amorphous InGaZnO4 (cooled at 3 K/ps), In atom (bonded to 5 O at 2.04 to 2.28 Å), defect-free, quenched sample 5 / LAK on r2SCAN geometries (remark: such values missed their lab check, which had only other elements; a learned potential made the glass) / ¹¹⁵In NMR quadrupolar coupling parameter C_Q -222 MHz